DFT results

amorphous 4:1:1 indium-gallium-zinc oxide, O atom (bonded to 2 In and 1 Ga; to 3 In and 1 Ga without the defect; 2.10 Å from the defect) at an O vacancy (charge 0; the missing O was bonded to 2 In, 1 Ga and 1 Zn; nearest metals Ga at 1.3 Å, In at 2.0 Å, In at 2.4 Å, Zn at 2.5 Å and In at 3.5 Å) by HSE06 on r2SCAN geometries (remark: such values missed their lab check; a learned potential made the glass) => C_Q(¹⁷O) 5.30 MHz
indium zinc oxide (amorphous, 1 In per 3 Zn), O atom (bonded to 3 In and 1 Zn; 3.19 Å from the defect) at an O vacancy (charge +2; the missing O was bonded to 2 In and 2 Zn; nearest metals In at 2.1 Å, Zn at 2.6 Å, Zn at 2.6 Å, In at 2.7 Å and Zn at 3.2 Å) by r2SCAN meta-GGA (remark: such values missed their lab check; a learned potential made the glass; includes a lasting rearrangement of the glass) => C_Q(¹⁷O) 3.75 MHz, quadrupole asymmetry parameter η 0.17
amorphous 3:1:2 indium-gallium-zinc oxide, O atom (of a hydroxyl; neighbours Zn at 2.07 Å (which has 4 O), In at 2.12 Å (5 O); H at 0.981 Å; 0.98 Å from the defect) at interstitial H (charge +1; as a hydroxyl; nearest metals Zn at 2.4 Å, In at 2.7 Å, In at 2.7 Å, In at 2.7 Å and Ga at 3.4 Å) by r2SCAN meta-GGA (remark: such values missed their lab check; a learned potential made the glass) => C_Q(¹⁷O) 6.22 MHz, quadrupole asymmetry parameter η 0.74
low-density amorphous InGaZnO4 (5.53 g/cm³), O atom (bonded to 1 In, 1 Ga and 1 Zn; 3.28 Å from the defect) at an O vacancy holding two H (charge +2; as one H on metal and a hydroxyl; the missing O was bonded to 3 In and 1 Ga; nearest metals Ga at 1.9 Å, In at 2.3 Å, In at 2.4 Å, In at 2.6 Å and In at 3.5 Å) by HSE06 on r2SCAN geometries (remark: such values missed their lab check; a learned potential made the glass; includes a lasting rearrangement of the glass) => C_Q(¹⁷O) 4.28 MHz
amorphous 1:3:6 indium-gallium-zinc oxide, O atom (bonded to 1 Ga and 2 Zn at 1.79 to 1.95 Å), defect-free, quenched sample 1 by LAK on r2SCAN geometries (remark: such values missed their lab check; a learned potential made the glass) => C_Q(¹⁷O) 5.00 MHz
amorphous 3:1:1 indium-gallium-zinc oxide, O atom (bonded to 2 In, 1 Ga and 1 Zn; 3.53 Å from the defect) at interstitial H (charge -1; as a hydroxyl; nearest metals In at 2.5 Å, In at 2.6 Å, In at 2.7 Å, Zn at 2.8 Å and In at 2.8 Å) by LAK on r2SCAN geometries (remark: such values missed their lab check; a learned potential made the glass; metals trap two of the electrons, and in HSE06 such forms are almost never as stable as charge +1; includes a lasting rearrangement of the glass) => C_Q(¹⁷O) 2.21 MHz
indium gallium oxide (amorphous, 3 In per 1 Ga), O atom (bonded to 4 In; 3.26 Å from the defect) at interstitial H (charge +1; as a hydroxyl; nearest metals In at 2.6 Å, In at 2.6 Å, Ga at 2.8 Å, In at 2.8 Å and In at 3.2 Å) by HSE06 on r2SCAN geometries (remark: such values missed their lab check; a learned potential made the glass; includes a lasting rearrangement of the glass) => C_Q(¹⁷O) 1.99 MHz
amorphous 2:1:1 indium-gallium-zinc oxide, O atom (bonded to 1 In and 2 Ga at 1.84 to 2.15 Å), defect-free, quenched sample 6 by r2SCAN meta-GGA (remark: such values missed their lab check; a learned potential made the glass) => C_Q(¹⁷O) 4.98 MHz, quadrupole asymmetry parameter η 0.23
amorphous In-Zn oxide (In:Zn = 1:1), O atom (bonded to 4 In; 3.08 Å from the defect) at interstitial H (charge -1; as H on metal; nearest metals Zn at 1.7 Å, In at 1.8 Å, Zn at 2.5 Å, In at 2.8 Å and Zn at 3.3 Å) by LAK on r2SCAN geometries (remark: such values missed their lab check; a learned potential made the glass; usually not the lowest form at this charge) => C_Q(¹⁷O) 2.19 MHz
amorphous 5:1:3 indium-gallium-zinc oxide, O atom (bonded to 2 In, 1 Ga and 1 Zn; 3.03 Å from the defect) at an O vacancy (charge 0; the missing O was bonded to 2 In, 1 Ga and 1 Zn; nearest metals Ga at 1.7 Å, Zn at 1.7 Å, In at 2.5 Å, In at 3.0 Å and Ga at 3.5 Å) by HSE06 on r2SCAN geometries (remark: such values missed their lab check; a learned potential made the glass) => C_Q(¹⁷O) 2.00 MHz
amorphous 1:3:2 indium-gallium-zinc oxide, O atom (bonded to 1 Ga and 3 Zn; to 1 Ga and 2 Zn without the defect; 3.77 Å from the defect) at an O vacancy (charge 0; the missing O was bonded to 1 Ga and 3 Zn; nearest metals Zn at 1.4 Å, Ga at 1.6 Å, Zn at 2.0 Å, Zn at 2.0 Å and Ga at 3.1 Å) by HSE06 on r2SCAN geometries (remark: such values missed their lab check; a learned potential made the glass) => C_Q(¹⁷O) -4.10 MHz
amorphous 4:2:3 indium-gallium-zinc oxide, O atom (bonded to 1 In, 1 Ga and 1 Zn; 3.04 Å from the defect) at an O vacancy (charge +2; the missing O was bonded to 3 In and 1 Ga; nearest metals In at 2.0 Å, In at 2.4 Å, In at 2.7 Å, Ga at 2.9 Å and In at 3.2 Å) by r2SCAN meta-GGA (remark: such values missed their lab check; a learned potential made the glass) => C_Q(¹⁷O) 7.24 MHz, quadrupole asymmetry parameter η 0.35
amorphous 1:1:2 indium-gallium-zinc oxide, O atom (bonded to 1 In and 2 Zn at 1.92 to 2.02 Å), defect-free, quenched sample 5 by r2SCAN with semicore states (remark: such values missed their lab check; a learned potential made the glass) => C_Q(¹⁷O) 4.00 MHz
amorphous In-Ga-Zn oxide (In:Ga:Zn = 5:1:6), O atom (bonded to 1 Ga and 3 Zn; 3.43 Å from the defect) at an O vacancy holding one H (charge +1; as H on metal; the missing O was bonded to 2 In and 2 Zn; nearest metals Zn at 2.0 Å, In at 2.2 Å, Zn at 2.2 Å, In at 2.3 Å and Ga at 3.7 Å) by r2SCAN meta-GGA (remark: such values missed their lab check; a learned potential made the glass) => C_Q(¹⁷O) -2.92 MHz, quadrupole asymmetry parameter η 0.17
amorphous In-Ga-Zn oxide (In:Ga:Zn = 10:1:1), O atom (bonded to 3 In and 1 Ga; 3.70 Å from the defect) at interstitial H (charge +1; as a hydroxyl; nearest metals In at 2.5 Å, In at 2.6 Å, In at 2.8 Å, In at 2.9 Å and In at 2.9 Å) by HSE06 on r2SCAN geometries (remark: such values missed their lab check; a learned potential made the glass; the structure isn't a minimum in HSE06; includes a lasting rearrangement of the glass) => C_Q(¹⁷O) -3.74 MHz
amorphous In-Ga-Zn oxide (In:Ga:Zn = 2:3:1), O atom (bonded to 1 In, 1 Ga and 1 Zn at 1.80 to 2.13 Å), defect-free, quenched sample 2 by LAK on r2SCAN geometries (remark: such values missed their lab check; a learned potential made the glass) => C_Q(¹⁷O) 5.77 MHz